When a disordered solid solution of Ni₁₋ₓPdₓ (x = 0.254) [Fm3̄m] is calculated with DFT-r2SCAN, the mean nearest neighbour distances (Ni–Ni) is 2.53 Å, the mean nearest neighbour distances (Ni–Pd) is 2.58 Å and the mean nearest neighbour distances (Pd–Pd) is 2.66 Å. We ran r2SCAN+rVV10 on a disordered solid solution of PbₓSn₁₋ₓS (x = 0.945) [Fm3̄m] and found that its mean nearest neighbour distances (Pb–S) is 2.97 Å and its mean nearest neighbour distances (Sn–S) is 2.92 Å.